DFT results

the RP-type layered perovskite Ca4Zr3O10 ((001) film at +2% biaxial strain, space group Pc) was studied in r²SCAN+rVV10 (remark: not checked against measurements; the Ruddlesden-Popper cell can't hold tilts that may lower it), where its relative contribution of O orbitals to the VB edge equals 0.94, its normalised weight w_Zr at the conduction band edge equals 0.86, its normalised weight w_Ca at the conduction band edge equals 0.08 and its normalised weight w_O at the conduction band edge equals 0.06.
anatase TiO2 with 1 Er for Ti and 1 F for O in 16 formula units (lowest arrangement found, stress-free, space group Pm) was studied in r²SCAN+rVV10 (remark: not checked against measurements; 4f levels left out), where its relative contribution of O orbitals to the VB edge equals 0.95 and its normalised weight w_Ti at the conduction band edge equals 0.97.
Ruddlesden-Popper Sr4Ti3O10 with 4 Ba for Sr in 2 formula units (lowest arrangement found, stress-free, space group Fmm2) was studied in r²SCAN+rVV10 (remark: not checked against measurements), where its relative contribution of O orbitals to the VB edge equals 0.99 and its normalised weight w_Ti at the conduction band edge equals 0.94.